r²SCAN run on Sc5AgZn4 (P4/mmm) finished: reflectivity at 450 nm = 45 %, reflectivity at 550 nm = 46 %, reflectivity at 633 nm = 48 %, reflectivity at 650 nm = 49 %
r²SCAN+rVV10 run on C8H14O12Zn (P-1) finished: ⟨q_Bader⟩(Zn) = 1.44 e, ⟨q_Bader⟩(H) = 0.49 e, ⟨q_Bader⟩(C) = 0.83 e, ⟨q_Bader⟩(O) = -1.25 e
r²SCAN run on CuAgAu (C2/m) finished: D(E_F) = 0.25 per eV per atom
r²SCAN+rVV10 run on Mo2TeSe3 (Pm) finished: average Bader volume of Mo = 13.9 Å^3, average Bader volume of Te = 30.8 Å^3, average Bader volume of Se = 25.6 Å^3
r²SCAN+rVV10 run on CsK2LiCl4 (Cmcm) finished: nearest-neighbour Li–Cl distance = 2.32 angstrom, nearest-neighbour K–Cl distance = 3.03 angstrom, nearest-neighbour Cs–Cl distance = 3.51 angstrom
r²SCAN run on Sr2LuPaO6 (P21/c) finished: nearest-neighbour Pa–O distance = 2.18 angstrom, nearest-neighbour Lu–O distance = 2.22 angstrom, nearest-neighbour Sr–O distance = 2.50 angstrom
r²SCAN+rVV10 shifted to the HSE06 gap run on K2Hg3Ge2Se8 (Aea2) finished: static index of refraction (electronic only) = 2.52, ion-clamped dielectric constant = 6.35, RI at 589 nm = 2.77, long-wavelength birefringence = 0.305, birefringence at a wavelength of 589 nm = 0.368, E_onset (direct absorption, α = 1/μm) = 2.48 eV
r²SCAN run on TlAcTeO6 (P-31c) finished: formation energy per atom = -1.85 eV atom⁻¹